Calculated properties

At the r2SCAN meta-GGA level, C at a vacancy trap on the Si sublattice of hexagonal Pd2Si (P-62m, No. 189) (energetically most favorable Si site, C adjacent to 6 Pd) shows a nearest C–Pd separation of 2.20 angstrom and a d(C–V_Si) with the vacancy at the nearest ideal Si site of 0.71 angstrom.